orthorhombic Ti<sub>3</sub>GaB<sub>4</sub> in No. 47 by r2SCAN => avg. Bader charge (Ti) 1.41 e, avg. Bader charge (Ga) -0.59 e, avg. Bader charge (B) -0.91 e
tetragonal CaYSn<sub>6</sub> in No. 123 by r2SCAN => avg. Bader charge (Ca) 1.34 e, avg. Bader charge (Y) 1.56 e, avg. Bader charge (Sn) -0.48 e
monoclinic Au<sub>8</sub>In<sub>2</sub>Al in No. 12 by r2SCAN => avg. Bader charge (Au) -0.48 e, avg. Bader charge (In) 0.87 e, avg. Bader charge (Al) 2.11 e
MnCo5Ga4 in P4/mmm by r2SCAN => avg. Bader charge (Mn) 0.52 e, avg. Bader charge (Co) -0.34 e, avg. Bader charge (Ga) 0.29 e
orthorhombic Ta<sub>5</sub>Ru<sub>6</sub>Ge in No. 71 by r2SCAN => avg. Bader charge (Ta) 1.21 e, avg. Bader charge (Ru) -1.02 e, avg. Bader charge (Ge) 0.06 e
rhombohedral HgIn in No. 166 by r2SCAN => avg. Bader charge (Hg) -0.42 e, avg. Bader charge (In) 0.42 e
monoclinic KMgSbTe<sub>3</sub> in No. 11 by r2SCAN+rVV10 => avg. Bader charge (K) 0.81 e, avg. Bader charge (Mg) 1.59 e, avg. Bader charge (Sb) 0.68 e, avg. Bader charge (Te) -1.03 e
tetragonal ordered W<sub>0.75</sub>Mo<sub>0.25</sub> in No. 123 by r2SCAN => avg. Bader charge (W) -0.04 e, avg. Bader charge (Mo) 0.13 e